Computed values

crystal & space group & case & method & result \\
\hline
CsTaF$_6$ & R$\bar{3}$m & - & PET-MAD-S 1.6 (machine-learned potential) & cell volume per atom 18.9 Å3/atom \\
VZnHgGa & I4/mmm & - & PET-OMat-S (machine-learned potential) & formation energy per atom 0.10 eV per atom \\
WZ AlAs & - & [0001] axis strained uniaxially by -2% & rSCAN & reciprocal of the direction-averaged inverse hole effective mass 0.302 m_0; strain energy 4.348 meV atom⁻¹; uniaxial normal stress (compression negative) -3.038 GPa \\
TaCoPd6 & P-6m2 & on the lattice of TaNbPd6 & PBEsol & density of states N(E) averaged over approximately E$_F$ ± 0.2 eV 0.843 states/eV per atom; spin polarization near E$_F$ -55.31 %; maximum local spin moment 2.138 μ_B \\